Calculated properties

PdCuBa₄O₆ (C2/m) by r2SCAN -> electronic density of states near the Fermi level (within about 0.4 eV) 0.181 states/eV per atom
Nb₃TaS₈ (C2/m) by optB86b-vdW -> electronic density of states near the Fermi level (within about 0.4 eV) 0.518 states/eV per atom
Ga₄Ta₄Sc₃Hf (I4mm) by PBEsol -> electronic density of states near the Fermi level (within about 0.4 eV) 0.761 states/eV per atom, highest Γ-point phonon frequency of the simulation cell 233.7 cm-1
AgPt₂Pd₂Sr (Imm2) by r2SCAN -> electronic density of states near the Fermi level (within about 0.4 eV) 0.556 states/eV per atom, highest Γ-point phonon frequency of the simulation cell 246.3 cm-1, energy relative to the composition-weighted average of SrPd₄Ag and SrPt₄Ag in their F4̄3m forms -4.508 meV per atom
Cu₂Ni (P3̄m1) by HISS -> electronic density of states near the Fermi level (within about 0.4 eV) 0.351 states/eV per atom
ZrWSn2Se3S5 (P1) by r²SCAN+D3(BJ)-ATM -> electronic density of states near the Fermi level (within about 0.4 eV) 0.364 states/eV per atom
Ga₂AuTi (P4/mmm) by r2SCAN -> electronic density of states near the Fermi level (within about 0.4 eV) 0.453 states/eV per atom, highest Γ-point phonon frequency of the simulation cell 254.6 cm-1
GaInBa₆O₁₀ (I4̄2m) by LAK -> electronic density of states near the Fermi level (within about 0.4 eV) 1.085 states/eV per atom